{"compound": "Sn solute atom at a CSL interface of Mo(110) and Ti(0001)", "system": "A = 1.05 nm² per solute, coincidence lattice of 15:14 surface meshes, azimuthal rotation 0.4°, Ti strained by 1.4% and -0.6%", "method": "GGA-PBEsol", "remark": "the same calculation in r2SCAN missed its lab check; an idealized interface, with no sites tried inside the Ti; the partner has distorted; a lower, rearranged form isn't counted", "Rice-Wang change in the work of separation per solute atom (negative if embrittling) (solute on the Ti fracture surface) [eV]": -0.91}
{"compound": "palladium substituting for copper at the Σ5 (310)[001] symmetric tilt grain boundary in θ-CuAl2", "system": "0.91 nm² per solute atom", "method": "r²SCAN", "remark": "not checked against measurements", "Rice-Wang change in the work of separation per solute atom (negative if embrittling) (solute at its most stable site on either fracture surface) [eV]": 0.10, "change in the work of separation per area (solute at its most stable site on either fracture surface) [J/m²]": 0.02, "free-surface segregation energy from a substitutional site in bulk CuAl2 (negative if bound) (solute at its most stable site on either fracture surface) [eV]": 0.04}
{"compound": "Ge-doped Σ11 (113)[1-10] symmetric tilt grain boundary in fcc Cu", "system": "0.85 nm² per solute atom", "method": "r²SCAN", "remark": "only its sign was checked against measurements", "Rice-Wang change in the work of separation per solute atom (negative if embrittling) (solute at its most stable site on either fracture surface) [eV]": -0.80, "change in the work of separation per area (solute at its most stable site on either fracture surface) [J/m²]": -0.15}
{"compound": "Mo_Si at the coherent C54-TiSi2(001)/O-terminated SiO2(0001) (α-quartz) interface", "system": "1 solute per 0.59 nm², 1:1 surface-cell coincidence, twist 0.1°, SiO2 strain -2.9% and -3.4%, axes set so that a < b < c", "method": "GGA-PBEsol", "remark": "the same calculation in r2SCAN missed its lab check; an idealized interface, with no sites tried inside the SiO2; the conductor would break within itself first; the fracture surfaces are metastable; the bare oxygen-rich face may have a lower form", "Rice-Wang change in the work of separation per solute atom (negative if embrittling) (solute on the TiSi2 fracture surface) [eV]": -0.04}
{"compound": "Mn substituting for Cu at the coincidence interface of Al-terminated θ-CuAl2(001) with two sheets of graphene", "system": "a single solute atom per 1.08 nm², 3:20 in-plane cell ratio, misoriented by 15°, graphene strained 3.5%/-0.4%", "method": "r2SCAN+rVV10", "remark": "the same calculation in r2SCAN missed its lab check; an idealized interface, with no sites tried inside the graphene", "Rice-Wang change in the work of separation per solute atom (negative if embrittling) (solute on the CuAl2 fracture surface) [eV]": -0.03, "change in the work of separation per area (solute on the CuAl2 fracture surface) [J/m²]": 0.00}
{"compound": "Mn on the Ru site at the coincidence interface between RuAl(110) and Si-terminated 3C-SiC(111)", "system": "interfacial solute density of one atom per 1.64 nm², 13:20 surface cells in coincidence at 16.1°, SiC side strained by 0.8% and -1.3%", "method": "RPBE", "remark": "the same calculation in r2SCAN missed its lab check; an idealized interface, with no sites tried inside the SiC", "Rice-Wang change in the work of separation per solute atom (negative if embrittling) (solute on the RuAl fracture surface) [eV]": -0.25}
{"compound": "Cu substituting for Co at the coincidence interface of Si-terminated CoSi2(111) with bcc Ta(110)", "system": "A = 1.22 nm² per solute, coincidence lattice of 5:8 surface meshes, azimuthal rotation 24.7°, Ta strained by 0.5% and -1.5%", "method": "r²SCAN", "remark": "this method missed its lab check; an idealized interface, with no sites tried inside the Ta; the conductor would break within itself first", "Rice-Wang change in the work of separation per solute atom (negative if embrittling) (solute on the Ta fracture surface) [eV]": 0.44, "change in the work of separation per area (solute on the Ta fracture surface) [J/m²]": 0.06}
{"compound": "Ir at the [001] Σ13 (510) symmetric tilt grain boundary in bcc Mo", "system": "0.76 nm² per solute atom", "method": "r²SCAN", "remark": "only its sign was checked against measurements", "Rice-Wang change in the work of separation per solute atom (negative if embrittling) (solute at its most stable site on either fracture surface) [eV]": -0.48, "change in the work of separation per area (solute at its most stable site on either fracture surface) [J/m²]": -0.10}